Computed values

We ran HSE06 on tetragonal LaIr2Al2 (I4/mmm, No. 139) (in the LaIr2Ga2 lattice) and found that its theoretical band gap is 0.0 eV.
We ran LDA on tetragonal SrAuCuGe2 (I-4m2, No. 119) ((001) plane strained biaxially by +1.5%) and found that its theoretical band gap is 0.0 eV.
We ran HSE06 on rhombohedral B2PSb (R3m, No. 160) (+1.5% uniaxial deformation along [0001], cell otherwise fixed) and found that its theoretical band gap is 0.8 eV.
We ran HSE06 on trigonal ordered Hf0.5Ti1.5Ga (P-3m1, No. 164) and found that its theoretical band gap is 0.0 eV.